- fluorinated wurtzite ZnO (10$\bar{1}$0) surface with an F coverage of 11.9 nm⁻², ligand transfer F* + BCl3 → Cl* + BFCl2, which hands Cl to a top Zn atom (originally bonded to 4 F and 1 O), 1.34 nm² surface cell: r²SCAN+rVV10 (remark: the surface is metastable, as it has a lower form) length of the newly formed Cl-Zn bond in the product 2.29 Å